First-principles data

HgGe₂O₅ in P1̄ / r2SCAN / E_f: -1.5 eV per atom